First-principles data

| Compound | Space group | System | Method | Free-carrier plasma energy [eV] |
|---|---|---|---|---|
| YGa2 | P6/mmm, hexagonal | - | r²SCAN, from the optical spectrum | 4.77 |
| TlLu2Te6 | I4/mmm | - | r²SCAN, from the optical spectrum | 5.83 |
| Nb5Mo4Pd | P4/mmm, tetragonal | wavelength: 633, thickness: 10 | r²SCAN, from the optical spectrum | 4.78 |
| Nb6PdAu | Pm-3, cubic | - | r²SCAN+rVV10, from the optical spectrum | 3.37 |